Simulation summary

[r2SCAN+U+rVV10] nickel oxide (NiO₂) (P6₃/mmc): E_vac − E_CBM (monolayer) = 6.96 eV, layer thickness d (between outermost atomic centres) = 1.89 Å, relaxation strain of the exfoliated layer = 0.0 %, interlayer d-spacing of the bulk = 4.82 Å, min. interlayer contact length = 2.93 Å
[r2SCAN+U] cesium uranium oxide (CsU₂O₆) (Imma): theoretical E_gap = 1.5 eV
[r2SCAN with HSE06 band edges] K₂Zr(BO₃)₂ (R3̄m), Si-for-B substitution (SiB), in the growth that favours it most (remark: further charges may be stable): defect formation energy at the valence band maximum (q = +1) = -0.95 eV, defect formation energy at the valence band maximum (q = 0) = 2.27 eV, defect formation energy at the valence band maximum (q = -1) = 5.30 eV
[DD-RSH-CAM] thallium mercury gallium fluoride (TlHgGaF₆) (P312), antisite Ga on the Hg sublattice (GaHg) (remark: further charges may be stable): transition level ε(1+/0) measured from the VBM = 3.79 eV, transition level ε(1+/0) measured down from the CBM = 2.28 eV
[r2SCAN+rVV10] barium sulfide (BaS₃) (P2₁2₁2), (111) face, outermost layer S, subsurface BaS, from the bulk band edges: VBM depth below vacuum = 4.6 eV
[HSE06 hybrid DFT] tetragonal rutile SnO₂, H–Ga defect pair (Hᵢ–Ga_Sn): total spin moment for q = +1 = 1 μB, total spin moment for q = 0 = 0 μB
[r2SCAN meta-GGA] Ti3Sn7O20 (Cmmm), (010) surface, ending in 5 O over Ti3Sn7O10: O surface-atom displacement along the outward normal, referenced to the slab center = 0.02 Å
[r2SCAN with HSE06 band edges] BaSiN₂ (Cmce), N interstitial (Nᵢ): N_unpaired (q = +2) = 1, N_unpaired (q = 0) = 1, N_unpaired (q = -1) = 0.00, N_unpaired (q = -2) = 1
[r2SCAN meta-GGA] YbSn intermetallic (P4/mmm), (100) face, outermost layer half a layer of Sn, subsurface Yb: directionally averaged tensile surface stress = -0.5 N/m
[r2SCAN+rVV10 with HSE06 band edges] alpha-Bi₂O₂(SeO₃), vacant O site (VO), site 4a at 0 0 0.25 (remark: further charges may be stable): zero-phonon energy for hole capture at a centre of charge 0 = 2.29 eV, d_FC (hole capture, initial charge state 0) = 0.97 eV, avg. phonon energy (h⁺ capture at q = 0) = 36 meV, classical barrier for nonradiative hole capture in charge state 0 = 0.45 eV, E_em (radiative h⁺ capture, initial charge 0) = 1.32 eV, PL FWHM (300 K, hole capture, initial charge 0) = 0.57 eV
[r2SCAN meta-GGA] spinel Ge₃N₄ (111), outermost layer half a layer of Ge, subsurface Ge and 4 N, from the bulk band edges: VBM depth below vacuum = 6.1 eV
[r2SCAN meta-GGA] filled skutterudite LaRu4As12 (Im-3), (211) surface, ending in As over As and As: work function = 5.0 eV
[r2SCAN with HSE06 band edges] rock-salt ScN (Fm3̄m), P-for-N substitution (PN), in the growth that favours it most: defect formation energy at mid-gap = 2.87 eV
[r2SCAN with HSE06 band edges] CaB4S7 (Pmn21), interstitial H: transition level ε(1+/1−) measured from the VBM = 1.81 eV, transition level ε(1+/1−) measured down from the CBM = 1.97 eV
[HSE06 hybrid DFT] stannite Cu₂CdGeS₄ (103), outermost layer Cu, subsurface S, from the bulk band edges: VBM depth below vacuum = 5.8 eV
[HSE06 hybrid DFT] vanadium iron germanide (V₂Fe₃Ge₂) (R3m), (011̄5) face, outermost layer Ge, subsurface Fe and V, from the bulk band edges: VBM depth below vacuum = 5.0 eV
[r2SCAN+rVV10 with HSE06 band edges] CaAgSbTe₃ (P2₁/m), N-for-Te substitution (NTe), site 2e at 0.58 0.25 0.34, in the growth that favours it most: defect formation energy at the valence band maximum (q = 0) = 3.15 eV, defect formation energy at the valence band maximum (q = -1) = 3.16 eV
[r2SCAN+rVV10] cubic K₃Sb (110), outermost layer K₃Sb, subsurface K₃Sb: γ_surf = 0.4 J/m2
[HSE06 hybrid DFT] K2CuP4O12 (Cc), (010) surface, ending in 2 O over 2 P, from the bulk band edges: electron affinity χ = 5.3 eV
[r2SCAN meta-GGA] Rb4P2S6·6H2O (P21/c), (100) surface, ending in half a plane of H over H, O, H, O, H, half a plane of H and Rb: γ_surf = 0.2 J/m2
[r2SCAN meta-GGA] europium dysprosium copper sulfide (EuDyCuS₃) (Pnma), (100) face, outermost layer S, subsurface Dy and S (remark: 4f moments left out): μ_loc (topmost Eu atoms) = 6.82 μB
[r2SCAN+rVV10 with HSE06 band edges] As₂Se₃ (Pnma), Ge-for-As substitution (GeAs), site 4c at 0.05 0.25 0.17, in the growth that favours it most (remark: The perfect crystal gains by a distortion that a defect or a carrier set off in another calculation, so it is probably unstable at 0 K, and these numbers are for the undistorted form): defect formation energy at mid-gap = 0.48 eV
[r2SCAN+rVV10] AgSnTeSe (R3̄m): minimum Ag–Se interatomic distance = 2.71 Å, minimum Sn–Te interatomic distance = 2.93 Å
[r2SCAN with HSE06 band edges] Ba2ScO3F (I4mm), F vacancy: zero-phonon energy for hole capture at a centre of charge 0 = 3.14 eV, d_FC (hole capture, initial charge state 0) = 0.74 eV, avg. phonon energy (h⁺ capture at q = 0) = 47 meV, S (Huang–Rhys, lower bound) for h⁺ capture at q = 0 = 15.8, classical barrier for nonradiative hole capture in charge state 0 = 1.94 eV, E_em (radiative h⁺ capture, initial charge 0) = 2.40 eV
[r2SCAN meta-GGA] CaCu5-type LaCo₅ (101̄1) (P6/mmm), outermost layer Co, subsurface Co and LaCo₂ and, on the other side, outermost layer Co, subsurface LaCo₂: average surface energy = 1.76 J/m2, average tensile surface stress (τ_11 + τ_22)/2 = 1.7 N/m
[r2SCAN meta-GGA] AgScSe2 (P-3m1), (10-12) surface, ending in Se over AgSc: Se surface-atom displacement along the outward normal, referenced to the slab center = 0.04 Å
[r2SCAN+rVV10 with HSE06 band edges] alphaII-VO(PO₄), F-for-O substitution (F_O), site 8g at 0.05 0.73 0.78 (remark: further charges may be stable): PL FWHM (300 K, hole capture, initial charge 0) = 0.69 eV
[HSE06 hybrid DFT] ZnGa₃ON₃ (P1), F-for-O substitution (FO), site 1a at 0.48 0.48 0.7: transition level ε(1+/0) measured from the VBM = 2.58 eV, transition level ε(1+/0) measured down from the CBM = 0.03 eV
[r2SCAN with HSE06 band edges] lanthanum indium oxide (La₃InO₆) (Cmc2₁), Mg-for-In substitution (MgIn), in the growth that favours it most: defect formation energy at the valence band maximum (q = +1) = 0.96 eV, defect formation energy at the valence band maximum (q = 0) = 1.43 eV, defect formation energy at the valence band maximum (q = -1) = 2.35 eV
[r2SCAN meta-GGA] C15 TaCo₂, Sr at infinite dilution (remark: it replaces Ta; with a chemical potential of -0.41 eV for the replaced atom): solution energy relative to the elemental solute = 3.33 eV
[HSE06 hybrid DFT] Ba₃Ga₁₀GeO₂₀ (110) (C2/m), outermost layer O, subsurface Ga and O, from the bulk band edges: VBM depth below vacuum = 7.9 eV
[r2SCAN+rVV10] La₄GeSe₃ (101) (I4/mmm), outermost layer LaSe, subsurface LaSe and LaGe and, on the other side, outermost layer LaSe, subsurface LaGe: average surface energy = 1.01 J/m2, average tensile surface stress (τ_11 + τ_22)/2 = 0.7 N/m